DFT (PBEsol) run on CsReCl6 (R-3m), at 2 GPa finished: volume = 26.6 Å3/atom
DFT (PBEsol) run on B4N2AsSb (P-4m2) finished: extinction coefficient at 589 nm = 0.461, optical constant n at 193 nm = 2.705, extinction coefficient at 193 nm = 2.188
optB88-vdW run on PbAs (C2/m) finished: DOS within ~0.4 eV of E_F = 0.220 states/eV per atom
HSE06 hybrid DFT run on LaCoSiP (P4/nmm) finished: elastic modulus C13 = 56.64 GPa, elastic modulus C33 = 166.6 GPa, elastic modulus C44 = 35.34 GPa, maximum site-projected spin moment = 0.897 μ_B, Poisson's ratio ν_H in the Hill approximation = 0.266, polycrystalline P-wave velocity = 5.438 km s⁻¹
HSE06 hybrid DFT run on In4AlP4Sb (Imm2), at 1 GPa finished: calculated band gap E_g = 1.10 eV
HSEsol run on BeAg2F4 (I-42m) finished: calculated min. direct gap = 3.180 eV, median energy of optical transitions = 11.93 eV
r2SCAN meta-GGA run on Cu3Ga (Fm-3m), using the Co3Ga cell parameters finished: DOS within ~0.2 eV of E_F = 0.245 states/eV per atom, average band velocity magnitude at E_F = 12.54 10⁵ m/s, polycrystalline shear modulus in the Voigt-Reuss-Hill approximation = 44.49 GPa, Young's modulus (Voigt–Reuss–Hill average) = 124.3 GPa, elastic modulus C11 = 207.6 GPa, elastic modulus C12 = 199.8 GPa
OFR2 run on ZrCo2Al (Fm-3m), using the ZrCo2Ga cell parameters finished: DOS within ~0.2 eV of E_F = 0.355 states/eV per atom, average band velocity magnitude at E_F = 3.833 10⁵ m/s, spin polarization near the Fermi level = 97.96 %, maximum site-projected spin moment = 0.655 μ_B
WC run on TaCo2 (Fd-3m) finished: magnetic moment = 0.18 μ_B/atom
HSE06 hybrid DFT run on InGaAlSb3 (P1), ordered variant in P1 (remark: doubtful: the cells may differ in a second way, such as a distortion that only some of them made, so their differences needn't come from the stated change) finished: DOS within ~0.4 eV of E_F = 0.344 states/eV per atom
SOGGA run on Ti4Rh4Bi3As (P-43m) finished: E_form = -0.58 eV atom⁻¹
BEEF-vdW run on La3SnN2 (I4/mmm), at 2 GPa finished: volume = 24.3 Å3/atom